Calculated properties

At the LDA level, a 2D form of zirconium ditelluride (remark: doubtful: it includes the strain energy of another functional's geometry) shows a ΔEf of -0.80 eV atom⁻¹.
At the PBEsol level, rhombohedral As2Mo2O (R-3m, No. 166) shows a ΔEf of -0.18 eV atom⁻¹.
According to PBEsol, rhombohedral ordered SnS0.5Se0.5 (R-3m, No. 166) has a ΔEf of -0.45 eV atom⁻¹.
At the PET-OMat-S (machine-learned potential) level, monoclinic Ag2InSn (P2/c, No. 13) (2 + 2 superlattice) shows a ΔEf of 0.02 eV atom⁻¹.
At the PBE level, orthorhombic CdHgSSe (P222_1, No. 17) (1 + 1 superlattice) shows a ΔEf of -0.39 eV atom⁻¹.
At the SevenNet-l3i5 (machine-learned potential) level, monoclinic S2SeSn2Te (Pm, No. 6) (remark: doubtful: it relaxed to a cell whose proportions differ from the given one's by over 8%) shows a ΔEf of -0.29 eV atom⁻¹.
At the rVV10 level, trigonal ordered WS0.5Se1.5 (P-3m1, No. 164) shows a ΔEf of -0.56 eV atom⁻¹.
According to PET-MAD-S 1.6 (machine-learned potential), orthorhombic ordered Ga0.75Al0.25As (Amm2, No. 38) has a ΔEf of -0.49 eV atom⁻¹.
At the PBEsol level, orthorhombic CMo2NRuTi (Imm2, No. 44) (1 + 1 superlattice) shows a ΔEf of -0.38 eV atom⁻¹.
At the r²SCAN level, monoclinic ordered PdSi0.5Ge0.5 (P2_1/c, No. 14) (2 + 2 superlattice) shows a ΔEf of -0.47 eV atom⁻¹.
According to PET-MAD-S 1.6+D3(BJ) (machine-learned potential), a 2D form of IPZn2 has a ΔEf of -0.38 eV atom⁻¹.
At the PET-OMat-S (machine-learned potential) level, trigonal CoCu2Ni2Rh (P3m1, No. 156) (1 + 1 superlattice) shows a ΔEf of 0.08 eV atom⁻¹.
At the PBEsol level, tetragonal Fe6NiPt (P4/mmm, No. 123) (2 + 2 superlattice) shows a ΔEf of 0.01 eV atom⁻¹.
At the MACE-MPA-0 (machine-learned potential) level, tetragonal Al2MnNi3Zn2 (P4/mmm, No. 123) (4 + 4 superlattice) shows a ΔEf of -0.37 eV atom⁻¹.
At the LDA level, trigonal Pt2SSeTe2 (P3m1, No. 156) (2 + 2 superlattice) (remark: doubtful: it includes the strain energy of another functional's geometry) shows a ΔEf of -0.43 eV atom⁻¹.
According to PET-OMat-S (machine-learned potential), CoPdNi (P3m1) has a ΔEf of 0.07 eV atom⁻¹.